Calculated properties

| crystal | symmetry | system | theory | remark | result |
|---|---|---|---|---|---|
| aqueous cleavage of the Si-O bond of Si-OH at a corner of the cube Si8O12, whose other corners bear H (a cluster model of SiO2) by HF | - | 3 further explicit waters, etchant at 1 mol/L, associative path | PBE0-D3(BJ)/SMD//B3LYP-D4 | this method missed its lab check | Gibbs free energy of the reactant complex relative to the separated reactants at 25 °C 18.4 kJ mol⁻¹; free energy ΔG of the reaction intermediate referenced to infinitely separated reactants (adduct, 25 °C) 20.8 kJ mol⁻¹; ΔG(isolated reactants → transition state 2) for cleavage of the Si–O bond at 25 °C 53.0 kJ mol⁻¹; G_rel of the product complex (25 °C, reference: infinitely separated reactants) 20.1 kJ mol⁻¹ |
| amorphous mixed oxide of indium, gallium and zinc in the atomic proportions 1:2:1 | - | H atom (neighbours Ga at 1.57 Å (which has 4 O); nearest O at 2.29 and 2.64 Å) at an O vacancy holding one H (charge 0; as H on metal; the missing O was bonded to 1 In and 2 Ga; nearest metals In at 1.7 Å, Ga at 1.8 Å, In at 2.7 Å, Ga at 2.8 Å and Ga at 3.3 Å) | r²SCAN | a learned potential made the glass; it may ionize in a larger cell; this form is never the stable one in HSE06 | spin-up minus spin-down s-electron count in the atomic PAW sphere 0.005 electrons |
| cassiterite (SnO2) | - | complex formed by O-site F and a vacancy on the Sn sublattice (F_{O}–V_{Sn}), charge -2, spin 1/2, about C1 symmetry, nucleus: O with 2 Sn at 2.07 to 2.10 Å, with the most spin | r²SCAN on HSE06 geometries | - | quadrupolar coupling constant χ of oxygen-17 -12.9 MHz; local spin population from Voronoi analysis 0.847 electrons |
| bare Mo(110) | - | reaction MoO2Cl2 → MoO2Cl* + Cl* at a full inhibitor layer of trichloro(propyl)silane (bound by Si(nPr)Cl3 → SiC3H7* + 3 Cl*; 2.0 per nm²), less one molecule per cell,, 1.54 nm² cell | rev-vdW-DF2//r²SCAN+rVV10 | not checked against measurements; an unconfirmed saddle; the inhibitors move aside, over an unknown barrier; the reference layer relaxed to a lower form | ΔE_TS (vs. separated reactants) -3.62 eV; activation barrier relative to the adsorbed state 0.09 eV |
| C54 TiSi2(001) under a thin melt-quenched TaN layer | - | layer of 45 atoms per nm², mean of 2 samples, 157 Å² surface cell, with a the shortest axis and c the longest | PBEsol + Boltzmann transport | the same calculation in r2SCAN missed its lab check on pure metals; a learned potential made the layer; the bare face reconstructs in this cell | 1 − p, with p the Fuchs specularity parameter (0 for specular reflection) 0.809; Δρ·d per surface, thick-film limit, averaged over current directions 13.34 μΩ cm nm; thickness-normalized surface resistivity contribution, Δρ·t per surface, thick film, [100] current direction 14.85 μΩ cm nm; thickness-normalized surface resistivity contribution, Δρ·t per surface, thick film, [010] current direction 11.82 μΩ cm nm |
| amorphous SiO2 with 4.1 OH per nm² | - | reaction O-H* + Ru(EtCp)(NC4H4) → O-Ru(EtCp)* + pyrrole (Ru(EtCp)(NC4H4) = (ethylcyclopentadienyl)(pyrrolyl)ruthenium) at a full inhibitor layer of acetic acid (bound by AcOH + OH* → C2H3O2* + H2O; 3.4 per nm²), 1.45 nm² cell | r²SCAN+rVV10 | not checked against measurements; from a constrained structure, not a true saddle; one patch of a glass that a learned potential made; the slab has a lower form | ΔE_TS (vs. separated reactants) 1.63 eV; activation barrier relative to the adsorbed state 2.38 eV; shift of the transition-state energy by the inhibitor, inhibited less uninhibited surface, each at its best site 2.09 eV |
| SiF2 adsorbed on bare Ru(0001) | - | coverage 0.99 per nm², intact | r²SCAN+rVV10 | - | length of the shortest adsorbate-to-surface Si-Ru bond 2.36 Å; largest Si-F bond length change upon adsorption 0.024 Å |
| amorphous HfO2 with 6.7×10¹⁴ OH/cm² | - | reaction O-H* + Ru(EtCp)2 → O-Ru(EtCp)* + EtCpH (Ru(EtCp)2 = bis(ethylcyclopentadienyl)ruthenium) at a full inhibitor layer of (dimethylamino)trimethylsilane (bound by SiMe3(NMe2) + H* → SiC3H9* + C2H7N; 2.5 per nm²), less one molecule per cell,, 1.19 nm² cell, gas at 10 Pa | transition-state theory on HSE06-D3(BJ)//r²SCAN+rVV10 | not checked against measurements; from a constrained structure, not a true saddle; one patch of a glass that a learned potential made; with estimated vibrations | common logarithm of the net per-site reaction rate in s⁻¹ at 150 °C, competition from other reactions ignored -19.8; common logarithm of the net per-site reaction rate in s⁻¹ at 250 °C, competition from other reactions ignored -16.3; common logarithm of the net per-site reaction rate in s⁻¹ at 350 °C, competition from other reactions ignored -14.0 |
| an 8-layer stack of MoS2 in AbA BcB CaC AbA BcB CaC AbA BcB stacking | - | sites lettered from the bottom, anions in capitals | optB86b-vdW | not checked against measurements | vdW gap d_vdW between layers 7 and 8 from the bottom (atomic plane to atomic plane) 3.036 Å |
| W | Im-3m, no. 229 | In_W at the unstable stacking fault along the 1/2[11-1] slip path on (112) | PBEsol on r²SCAN geometries | not checked against measurements | segregation energy at the site closest to the fault plane (negative = bound) -0.967 eV |
| ordered PbZr0.5Ti0.5O3 | R3m, no. 160 | F interstitial (F_{i}) | DD-RSH-CAM | a lower state may be missing; the guest may have taken a host atom's site; a further charge may be stable; this method missed its lab check | most positive thermodynamically stable charge state 1 e |
| zinc-blende GaAs | F-43m | N on As's site, with the pure elements as reservoirs | rev-vdW-DF2 with HSE06 band edges | not checked against measurements | formation energy with the Fermi level at midgap 0.90 eV; q minimizing the formation energy E_f(q) at E_F = E_g/2 above the VBM 0.00 e |
| V_O + 1H defect complex in a-InGaZnO4 (270 K/ps quench) | - | charge -1, with H bonded to Zn at 1.60 Å, Zn at 1.76 Å, and 2.64 Å from the nearest O | r²SCAN | a learned potential made the glass; this method's wavenumbers just missed their lab check | maximum harmonic vibrational wavenumber of H 1583 1/cm; Bader charge of the hydrogen atom -0.45 e |
| CsCl-type NiAl(110) with 7.5 C atoms/nm², randomly deposited and annealed | - | mean of 2 samples, 93 Å² surface cell | r²SCAN | not checked against measurements | fraction of reflected electrons with conserved in-plane wavevector 0.21; proportion of electrons scattered into another band on reflection 0.14 |
| CH2F2 on clean Rh(111) | - | coverage 1.01 per nm², intact | rev-vdW-DF2 | the same calculation in r2SCAN+rVV10 missed its lab check | E_ad (negative values indicate attraction to the surface) -0.22 eV |
| the gas-phase dissociative electron attachment e⁻ + WF5(NHMe) → WF4(NHMe) + F⁻ | - | - | ωB97M-V//ωB97X-D3(BJ) | not checked against measurements | E_th (thermochemical, 0 K) 0.96 eV |
| gas-phase reaction ZnH2 + H2S → ZnH(SH) + H2 | - | - | ωB97M-V//PBE0-D3(BJ) | not checked against measurements | enthalpy of reaction at 298 K -80.0 kJ mol⁻¹; reaction free energy at 298 K and 1 bar -78 kJ mol⁻¹; reaction free energy at 500 K and 1 bar -77 kJ mol⁻¹; reaction free energy at 700 K and 1 bar -77 kJ mol⁻¹ |
| strontium and zirconium co-doped GaN, hexagonal BN-like polymorph with planarity enforced, 8.33% and 8.33% of cation sites respectively | - | stress-free, one quasi-random Ga40Sr4Zr4N48 cell | LDA | the same calculation in HSE06 missed its lab check | calculated bandgap (counting any defect levels) 1.28 eV |
| fcc Rh(111) / Rh2Si-terminated MnP-type RhSi(101) junction | - | listed from the bottom up, matched at 12:3 surface cells, strained by up to 2.4%, close-packed rows parallel | LAK + Landauer transport | the same calculation in r2SCAN missed its lab check on sharp joins of pure metals; an idealized interface; may not be converged; sensitive to the cell, as the crystal has few channels | ASR (area-specific resistance) 5.72 fΩ m²; mean probability of electron backscattering into the lower Rh for incidence from that side 94.7 %; ⟨R⟩ from the top RhSi side 38.4 %; G/A (Landauer) 0.1164 ×10¹⁵ S/m² |
| Si(110):H, one H on each top Si atom, after substituting Br for 9.6 H per nm² | - | removal of one surface atom as SiBr4(g), 1.25 nm² cell | RPBE//r²SCAN+rVV10 | not checked against measurements; a rebuilt layer, which a real surface needn't reach; an upper bound | E_removal (easiest site found, any ligands from the surface) 1.65 eV |
| β-Si3N4 (0001) facet functionalized with NH2 at 6.0/nm² and NH at 6.0/nm² | - | surface N atom (bonded to 2 H and 2 Si; donating 2 H bonds to N; 1.4 Å below the adsorbate-free surface's top heavy atom) beside the adsorbed product of the step N-MoF5* + N2H4 → N-MoF4(NHNH2)* + HF (earlier: MoF6 binds at N-H and loses F as HF), coverage 0.67 per nm² | r²SCAN on r²SCAN+rVV10 geometries | the product may have lower forms | N Bader charge (ground state) -1.80 e; final-state Bader charge of N, including the core-hole charge -1.55 e |
| isolated slab with 8 metal-atom layers built from bulk ferroelectric Pca21 Hf0.5Zr0.5O2 in the (101) orientation | - | polar axis c, Hf and Zr in alternate planes, in-plane lattice relaxed, with areas as cut, with 1 × (OH⁻ added on the positive face and H⁺ added on the negative face) per 37 Å² cell | r²SCAN+rVV10 | not checked against measurements | average Bader charge on the cations of cation plane 1, counting from the surface with positive polarization charge 2.60 e; average Bader charge on the cations of cation plane 2, counting from the surface with positive polarization charge 2.65 e; average Bader charge on the cations of cation plane 3, counting from the surface with positive polarization charge 2.67 e; average Bader charge on the cations of cation plane 4, counting from the surface with positive polarization charge 2.67 e; average Bader charge on the cations of cation plane 5, counting from the surface with positive polarization charge 2.67 e; average Bader charge on the cations of cation plane 6, counting from the surface with positive polarization charge 2.67 e |
| GaSb | F-43m, no. 216 | Ga-site Ti at the (111) ISF, charge +1 | HSE06 on r²SCAN geometries | not checked against measurements | dopant segregation energy at the site closest to the fault plane, taken from the side of the polar fault with the lower dopant energy, negative values meaning segregation is favored -0.094 eV |
| sp²-bonded a-BN | - | one NH3 molecule, at one cell's bottleneck, in a ring of 8 B and 8 N atoms, centred 1.71 Å from the nearest atom of the undisturbed glass, closest contact H to B 1.95 Å | rev-vdW-DF2 on r²SCAN+rVV10 geometries | not checked against measurements; the glass is a bond-switching model; for the intact gas, which may also react with the glass; a lower path may be missing | permeation activation energy E_P (maximum along the most favorable pathway through the glass, measured from the free gas) 2.34 eV; activation energy for diffusion, from the most stable site to the top of the easiest path through the glass 5.12 eV |
| bare amorphous Al2O3 | - | surface O atom (bonded to 2 Al, and to Si of the adsorbate; 0.3 Å below the adsorbate-free surface's top heavy atom; one of 2 alike) beside reacted SiCl4 (split into Cl2Si (on O) and 2 × Cl (on Al)), coverage 0.90 per nm² | r²SCAN ΔSCF on r²SCAN+rVV10 geometries | its lab check passed, but had no case like this; one small patch, and a learned potential made the glass; other products may be lower | oxygen 1s ionisation energy referred to the adsorbate-free surface's vacuum level after calibration against a single measured line 538.57 eV; O 1s relative binding energy (substrate line set to zero) 1.70 eV; ΔBE_initial(O 1s) vs. substrate peak 1.58 eV; final-state (screening) contribution to the O 1s binding energy shift from the substrate line 0.12 eV |
| gas-phase DEA channel CF3CH=CF2 + e⁻ → CF2CHCF2⁻ + F | - | parent molecule: 1,1,3,3,3-pentafluoropropene | PBE0-D3(BJ)//ωB97X-D3(BJ) | not checked against measurements | E_th (thermochemical, 0 K) 4.08 eV |
| O-terminated TiN(111) (1 ML of O on the sites of the next N layer, with H on one third of the O atoms) | - | In atom (bonded to 3 C, and to O of the surface) of intact adsorbed InMe3, coverage 1.08 per nm² | PBEsol ΔSCF on r²SCAN+rVV10 geometries | its lab check passed, but had no case like this; an idealized termination; its calibration, in a metal, may not carry over; the hole is probably overscreened in this small cell | BE(In 3d5/2) relative to the Fermi edge with single-line experimental calibration 444.32 eV |
| ordinary bond between two Si atoms near the SiO2/Si(001) boundary in model 3 | - | 1.6 Å into the Si from interface 1, total charge 0, reaction: Si-Si + H2O → Si-OH + H-Si | r²SCAN | one path at one site in one model; may include a change elsewhere in the stack; not checked against measurements | activation energy of the forward reaction 2.92 eV; reverse energy barrier 3.22 eV; energy difference between final and initial states, E_f − E_i -0.30 eV |
| Ca2Ir2Si | C2/c | r2SCAN structure, axes b < c < a | r²SCAN | - | Fermi velocity averaged over the Fermi surface 4.95 ×10⁵ m/s |
| Cd-doped antipolar orthorhombic Pbca HfO2 with 9.38% Cd on the cation sites and 4.69% charge-compensating O vacancies on the O sites | - | stress-free, one quasi-random Hf29Cd3O61 cell | r²SCAN+rVV10 | - | cell volume per cation 33.16 Å3 |
| Co(CH3C(O)CHC(CH2)O)(acac) adsorbed on Co/Si-terminated CoSi(100) | - | acac: acetylacetonate | rev-vdW-DF2 | - | longest carbon-carbon bond length in the adsorbate 1.51 Å; longest Co-O bond length in the adsorbate 1.98 Å; longest C-O bond length in the adsorbate 1.44 Å |
| beta1-Cu3Al | - | - | LAK | not checked against measurements; the lattice has imaginary phonons at 295 K in one or more functionals | Sharvin conductance per unit area through the (001) plane 1.03 ×10¹⁵ S/m²; Sharvin conductance per unit area through the (110) plane 1.02 ×10¹⁵ S/m²; Sharvin conductance per unit area through the (111) plane 1.08 ×10¹⁵ S/m²; ⟨G/A⟩ in the ballistic limit, averaged over all plane normals 1.04 ×10¹⁵ S/m² |